r2SCAN+U gives Sr₂MnNbO₆ [I4/m] an unsigned quadrupole coupling constant (QCC) of Mn of 27.2 MHz, a frequency of the uppermost Mn NQR line of 8.16 MHz, an EFG tensor eigenvalue Vzz for Nb of -5.82 ×10²¹ V/m², an asymmetry parameter of the electric field gradient at Nb of 0.01, an unsigned quadrupole coupling constant (QCC) of Nb of 45.0 MHz and a frequency of the uppermost Nb NQR line of 7.50 MHz.
r2SCAN gives La₂IrO₆ [P2₁/c] a valence-band separation Ev1 − Ev2 within the VBM spin channel of 0.06 eV.
r2SCAN gives Y₃GaSe₂ [Immm] a bulk modulus of 72 GPa.
r2SCAN gives YCu₂ScO₂Se₂ [P4mm] a density-of-states mass of conduction electrons of 2.2 m₀, a conduction band effective density of states Nc at room temperature of 8.4e+19 cm^-3, a splitting between the lowest and second-lowest conduction bands of 0.76 eV, a mh of 0.82 m₀, a hole density-of-states effective mass of 3.3 m₀ and a valence band effective density of states Nv at room temperature of 1.5e+20 cm^-3.
r2SCAN+rVV10 gives KSr₂Cd₂Sb₃ [Pnma] a bulk modulus of 35 GPa.
HSE06 gives C₉H₄S₄ [C2/c] a calculated minimum direct energy gap of 2.71 eV and a bandgap calculated with spin–orbit coupling (SOC) of 2.71 eV.
r2SCAN+rVV10 gives the 121Sb Mössbauer parameters of PdSb₂S₄ [P2₁/c] a Sb Mössbauer shift δ (w.r.t. InSb) of -5.37 mm/s, an eQV_zz(Sb) of 9.89 mm/s, an EFG tensor eigenvalue Vzz for Sb of -22.6 ×10²¹ V/m² and an asymmetry parameter of the electric field gradient at Sb of 0.44.
r2SCAN gives Ti₃Rh₄In [R-3m] a reflectance trough wavelength of 600 nm and a reflectance at the dip of 45 %.